Computed values

Crystal, Symmetry, System, Functional, Remark, VBM depth below vacuum [eV], experimental value
InSbSeTe2, R3m, "sheet, 2 layers", HSE06@PBE, doubtful, 4.8, -
BiSbSeTe₂, C2/m, "two-dimensional (2D) nanosheet, layer number N = 1", PBEsol+D3(BJ), -, 5.0, -
cubic magnesium germanide, -, "(111) surface, 7.3 Å thick layer", WC, -, 3.4, -
HfSiO4, I41/amd, "(110) surface, 4.6 Å film", PBE0@PBE, -, 9.5, -
baddeleyite (zirconium dioxide), -, "(100) surface, 15.2 Å thick layer", revPBE, -, 6.9, -
alpha-molybdenum(VI) oxide, -, "two-dimensional (2D) nanosheet, layer number N = 1", optB88-vdW, -, 8.7, MoO3 (Pnma): ionisation energy = 9.5 eV
AlBN₂, -, two-dimensional (2D) nanosheet, r²SCAN, -, 5.5, -
sodium hydride (NaH), Fm3̄m, "(001) surface, 7.2 Å thick layer", GGA-PBE, -, 4.2, -
phosphorus (P), -, "two-dimensional (2D) nanosheet, +0.8% in-plane biaxial strain", r²SCAN, -, 5.3, -
SnSe2, -, sheet, GGA-PBE, -, 6.0, -
HgMgSe₂, P3m1, "(112̄0) surface, 4.3 Å thick layer", WC, -, 6.1, -
Hg₅Se₄Te, I4̄m2, "(100) surface, 8.8 Å thick layer", r²SCAN, -, 5.4, -